Within HSEsol, the (100) face of WZnAl₂ (I4̄m2) (thickness t = 3.7 Å) is found to have an electronic DOS in a window of about ±0.2 eV centered on the Fermi energy of 0.368 states/eV per atom.
Within hybrid DFT (HSE06), the (010) face of Au₃In₂Bi (Cmcm) (thickness t = 3.8 Å) is found to have an electronic DOS in a window of about ±0.2 eV centered on the Fermi energy of 0.376 states/eV per atom.
Within r2SCAN+D3(BJ), the (001) face of CaPd₄P₂ (P4₂/mnm) (thickness t = 9.2 Å) is found to have an electronic DOS in a window of about ±0.2 eV centered on the Fermi energy of 0.541 states/eV per atom.
NbW₂Mo₄ (I4mm) was studied in DFT (r2SCAN), where its electronic DOS in a window of about ±0.2 eV centered on the Fermi energy equals 0.389 states/eV per atom.
RhAuSn2 (P-3m1) was studied in DFT (r2SCAN), where its electronic DOS in a window of about ±0.2 eV centered on the Fermi energy equals 0.416 states/eV per atom and its mean carrier speed at the Fermi energy equals 8.671 10⁵ m/s.
An atomically thin sheet of TaSn₂PtSe₈ (Pm) (2-layer-thick film) was studied in r2SCAN+D3(BJ), where its electronic DOS in a window of about ±0.2 eV centered on the Fermi energy equals 0.230 states/eV per atom.
Within DFT (r2SCAN), Co₆BSn₂ (Fm3̄m) (remark: doubtful) is found to have an electronic DOS in a window of about ±0.2 eV centered on the Fermi energy of 0.632 states/eV per atom and a spin polarization around the Fermi energy of -49.54 %.
A (100)-cut slab of Ti₂Pd₂Ag (with a thickness of about 15 Å, orientation given in the ordered crystal's own axes) was studied in DFT (r2SCAN) (remark: doubtful: the cells may be in different spin or electronic states, so their differences needn't come from the stated change), where its electronic DOS in a window of about ±0.2 eV centered on the Fermi energy equals 1.032 states/eV per atom.
Within DFT-PBEsol, the (100) face of BaCuSn (P4/nmm) (thickness t = 11.7 Å) (remark: doubtful) is found to have an electronic DOS in a window of about ±0.2 eV centered on the Fermi energy of 0.558 states/eV per atom.
Within hybrid DFT (HSE06), Sc₂Ni₆Si (C2/m) is found to have an electronic DOS in a window of about ±0.2 eV centered on the Fermi energy of 0.326 states/eV per atom.
The (110) face of MnAuCuAl (F4̄3m) (thickness t = 8.6 Å) was studied in DFT (LDA), where its electronic DOS in a window of about ±0.2 eV centered on the Fermi energy equals 0.506 states/eV per atom and its highest spin magnetic moment among all atomic sites equals 3.975 μB.
Within DFT-PBEsol, the (001) face of BaIrP (Cmce) (thickness t = 11.5 Å) is found to have an electronic DOS in a window of about ±0.2 eV centered on the Fermi energy of 0.939 states/eV per atom.
Within DFT (LDA), ScZrN₂ (R3̄m) is found to have an electronic DOS in a window of about ±0.2 eV centered on the Fermi energy of 0.246 states/eV per atom and a mean carrier speed at the Fermi energy of 8.076 10⁵ m/s.
Within hybrid DFT (HSE06), Mg₅Zn (P4/mmm) is found to have an electronic DOS in a window of about ±0.2 eV centered on the Fermi energy of 0.393 states/eV per atom.
Within r2SCAN+SOC, PtPb2 (I4/mcm) is found to have an electronic DOS in a window of about ±0.2 eV centered on the Fermi energy of 0.523 states/eV per atom.
Within DFT (r2SCAN), the (112̄0) face of YCuSi (P6̄m2) (thickness t = 8.1 Å) is found to have an electronic DOS in a window of about ±0.2 eV centered on the Fermi energy of 0.515 states/eV per atom.
The (11-20) surface of Y2SnN (P63/mmc) (8.7 Å film) was studied in hybrid DFT (HSE06), where its electronic DOS in a window of about ±0.2 eV centered on the Fermi energy equals 0.453 states/eV per atom.
The (101) face of Nb₄MoGe₃ (I4/mcm) (thickness t = 9.0 Å) was studied in HISS, where its electronic DOS in a window of about ±0.2 eV centered on the Fermi energy equals 0.292 states/eV per atom.
SnGe₂ (Imma) was studied in DFT (LDA), where its electronic DOS in a window of about ±0.2 eV centered on the Fermi energy equals 0.096 states/eV per atom.
A (100)-cut slab of YNi₂Sb₂ (thickness ≈ 9 Å, indices referred to the ordered cell, Cu substituted for the outermost Ni) was studied in DFT-PBEsol, where its electronic DOS in a window of about ±0.2 eV centered on the Fermi energy equals 0.543 states/eV per atom.
Within DFT (LDA), the (010) surface of Sc5Sb4Se (Immm) (8.6 Å film) (remark: doubtful) is found to have an electronic DOS in a window of about ±0.2 eV centered on the Fermi energy of 0.332 states/eV per atom.
The (11-20) surface of Mg6Pd2Zn (P-3m1) (9.2 Å film) was studied in DFT (r2SCAN) (remark: doubtful), where its electronic DOS in a window of about ±0.2 eV centered on the Fermi energy equals 0.355 states/eV per atom.
Within hybrid DFT (HSE06), the (112̄0) face of Ir₃Co (R3̄m) (thickness t = 8.0 Å) is found to have an electronic DOS in a window of about ±0.2 eV centered on the Fermi energy of 0.575 states/eV per atom, a spin polarization around the Fermi energy of -10.23 % and a highest spin magnetic moment among all atomic sites of 2.433 μB.
Within r2SCAN+rVV10, the (101) face of SrNi₄Ga₂ (I4/mcm) (thickness t = 10.5 Å) is found to have an electronic DOS in a window of about ±0.2 eV centered on the Fermi energy of 0.719 states/eV per atom.
The (100) face of Ti₅WZn₂ (I4/mmm) (thickness t = 11.3 Å) was studied in DFT (r2SCAN), where its electronic DOS in a window of about ±0.2 eV centered on the Fermi energy equals 1.346 states/eV per atom.
Within DFT-PBEsol, the (112̄0) face of BaPdP (P6̄m2) (thickness t = 6.2 Å) is found to have an electronic DOS in a window of about ±0.2 eV centered on the Fermi energy of 0.969 states/eV per atom.
The (001) surface of Ti2AlO5 (Cmcm) (9.7 Å film) was studied in r2SCAN+D3(BJ), where its electronic DOS in a window of about ±0.2 eV centered on the Fermi energy equals 0.472 states/eV per atom.
Sr₂IrO₃ (Immm) was studied in HSEsol, where its electronic DOS in a window of about ±0.2 eV centered on the Fermi energy equals 0.221 states/eV per atom.
Within r2SCAN+SOC, the (10-10) surface of Sc6RuGa2 (P-62m) (6.6 Å film) is found to have an electronic DOS in a window of about ±0.2 eV centered on the Fermi energy of 1.267 states/eV per atom.
Within DFT (r2SCAN), the (001) face of V (Pm3̄n) (thickness t = 8.9 Å) is found to have an electronic DOS in a window of about ±0.2 eV centered on the Fermi energy of 1.397 states/eV per atom.
TiRh₅ (Cmmm) was studied in DFT-PBEsol, where its electronic DOS in a window of about ±0.2 eV centered on the Fermi energy equals 1.071 states/eV per atom, its VRH shear modulus G equals 149.2 GPa, its modulus of elasticity (Hill average) equals 377.9 GPa, its VRH Poisson's ratio equals 0.266, its speed of sound (longitudinal, polycrystalline) equals 6.413 km/s and its polycrystalline shear wave velocity equals 3.620 km/s.
Within SOGGA, Y3NiGa3Sn2 (P-62m) is found to have an electronic DOS in a window of about ±0.2 eV centered on the Fermi energy of 0.483 states/eV per atom.